First-principles data

Calculations on cubic BaZrO₃ with LDA yield a lowest zone-centre optic mode frequency (negative when imaginary) of 101.2 1/cm, an average high-frequency dielectric constant of 4.921, a static refractive index n(0) averaged over directions of 2.218 and a Δn (ne − no) of 0.000. Experimentally, it has an electronic permittivity of 4.